r2SCAN+rVV10 gives an F atom (in F5Mo; bonded to Mo) of reacted MoF6 (split into F5Mo (on Co) and F (on Co)) on adsorbate-free Co(0001) (coverage 1.19 per nm²) (remark: other products may be lower) a bond length F-Mo of 1.85 Å and a height above the adsorbate-free surface's top heavy atom of 3.8 Å.
r2SCAN+rVV10 predicts that an F atom (bonded to Mo, and to Ga of the surface) of intact adsorbed MoF6 on bare amorphous InGaZnO4 (coverage 0.86 per nm²) (remark: one small patch, and a learned potential made the glass; partly dissociated, with a bond stretched by over 18%; a bond of the surface opens) has a bond length F-Mo of 2.29 Å, a bond length F-Ga (to the surface) of 1.83 Å and a height above the adsorbate-free surface's top heavy atom of 0.5 Å.